According to RPBE, a lone Ni adatom on Ni(111) strained biaxially by +1.5% has a distance to the nearest Ni atom (at the easiest hop's saddle) of 2.27 Å, a height above the clean surface's outermost atom (at the easiest hop's saddle) of 1.77 Å, a Bader charge (at the easiest hop's saddle) of 0.05 e and a magnitude of its Hirshfeld spin moment (at the easiest hop's saddle) of 0.90 μB.